DFT results

corundum (Al₂O₃), V_{Al}–Si_{Al}, charge 0, spin 1, about C1 symmetry, nucleus: O with 3 Al at 1.87 to 1.94 Å, with the most spin, mean of 2 alike; HSE06 hybrid DFT; p-orbital spin population in the atom's PAW sphere 0.645 electrons
β-Si₃N₄, Hᵢ–B_{Si}, charge -1, spin 1/2, about C1 symmetry, nucleus: N with 1 B at 1.62 Å and 2 Si at 1.73 Å, 2.35 Å from the atom with the most spin; HSE06 hybrid DFT (remark: this charge is never the stable one); p-orbital spin population in the atom's PAW sphere 0.048 electrons